Computed values

| Crystal | System | Theory | Remark | Polar displacement in the film's middle as a share of the bulk's (along the bulk's direction) [%] | Polar displacement of the cations relative to the anions in the film's middle (in-plane magnitude) [Å] | Polar displacement of the cations relative to the anions in the film's middle (toward the positive face) [Å] |
|---|---|---|---|---|---|---|
| isolated slab with 8 metal-atom layers built from bulk ferroelectric Pca21 HfO2 in the (101) orientation | 1×2 slab, polar c axis, OH⁻ and H⁺ adsorbed on the positive and negative faces respectively, 3 of each per 73 Å² cell | r²SCAN+rVV10 | not checked against measurements | 135 | 0.249 | 0.299 |